YRh2Si in P63/mmc, r2SCAN structure / PBEsol + Boltzmann transport with a constant mean free path (remark: the same calculation in r2SCAN missed its lab check; a component's sign depends on the scattering that is assumed; so anisotropic that a polycrystal's value can lie far from the mean) / ordinary weak-field Hall coefficient at 295 K (negative if electron-like) (field along a) -0.083 ×10⁻¹⁰ m³/C / ordinary weak-field Hall coefficient at 295 K (negative if electron-like) (field along c) -6.27 ×10⁻¹⁰ m³/C / ordinary weak-field Hall coefficient at 295 K (negative if electron-like) (averaged over directions) -2.15 ×10⁻¹⁰ m³/C
Mn at the Σ11 (113)[1-10] symmetric tilt grain boundary in fcc Cu, Cu-site substitution, solute areal density 1.18 nm⁻² / PBEsol / magnetic moment of the Mn solute 3.63 μB
K2SrIn7 in Cmcm, r2SCAN-relaxed structure, a < b < c / LAK / ballistic conductance per area (across the (111) plane) 0.194 ×10¹⁵ S/m²
alpha-Si3N4 in P31c, Mg on Si's site, on the 6c site with 4 N neighbours at a mean 1.73 Å, in the growth that favours it most, with chemical potentials relative to the elements of -1.8 eV for Mg and -1.6 eV for Si / r²SCAN with HSE06 band edges (remark: not checked against measurements) / formation energy with Fermi level at valence band top (charge -2) 8.11 eV / formation energy with Fermi level in mid gap 1.98 eV
gaseous SnCl2(NH2)2, name: diamidodichlorotin / ωB97X-D3(BJ) / zero-point energy 1.463 eV
gas-phase insertion Si(CH3)3(N(CH3)2) + SiH2 → CH3N(CH3)Si(CH3)2SiH2CH3 / transition-state theory with Eckart tunneling on ωB97M-V//ωB97X-D3(BJ) (remark: this method missed its lab check on rates; may be far slower at low pressure) / log10 of the rate constant in cm³ molecule⁻¹ s⁻¹ (100 °C, high-pressure limit) -19.7 / log10 of the rate constant in cm³ molecule⁻¹ s⁻¹ (200 °C, high-pressure limit) -18.8 / log10 of the rate constant in cm³ molecule⁻¹ s⁻¹ (300 °C, high-pressure limit) -18.1 / log10 of the rate constant in cm³ molecule⁻¹ s⁻¹ (400 °C, high-pressure limit) -17.6
the reaction Al(iPr-amd)(C2H5)* → Al(C2H5)* + iPr-amd* on Al/Co-terminated CoAl(110), iPr-amd: N,N'-diisopropylacetamidinate / harmonic transition-state theory on r²SCAN+rVV10//rev-vdW-DF2 (remark: the same calculation in rev-vdW-DF2 missed its lab check on barriers; the slab's lower magnetic state isn't used) / log10 of the forward rate constant in s⁻¹ (200 °C) 8.3 / log10 of the forward rate constant in s⁻¹ (300 °C) 8.7 / log10 of the forward rate constant in s⁻¹ (400 °C) 9.1 / log10 of the backward rate constant in s⁻¹ (300 °C, per site at unit coverages) 7.0
F interstitial in amorphous In-Ga-Zn-O (In:Ga:Zn = 5:1:6), site of a threefold-coordinated fluoride anion at charge -1, F–Zn distances of 1.95, 2.05 and 2.12 Å, Fermi energy at the conduction band edge, with respect to ½F2 / HSE06 (relaxed in HSE06) (remark: a learned potential made the glass; not checked against measurements; one site in one model) / formation energy (charge -1) -3.18 eV